| crystal | case | theory | remark | E_seg vs. substitutional solute in bulk RuAl (E_seg < 0: segregation favored) [eV] |
|---|---|---|---|---|
| copper on Al sites in the RuAl(110) / N-terminated TiN(111) coincidence interface | substituting on the most open Al site, one solute atom per 1.64 nm², matched at 13:21 surface cells, rotated by 11.3°, TiN strained by 1.7% and -1.2% | DFT-r2SCAN | not checked against measurements; an idealized interface, with no sites tried inside the TiN | -0.05 |
| RuAl (CsCl prototype), Σ5 (310)[001] symmetric tilt GB, Al on Ru site | substituting for Ru 3.2 Å from the boundary plane, one antisite atom per 0.84 nm² | DFT-r2SCAN | not checked against measurements | 0.50 |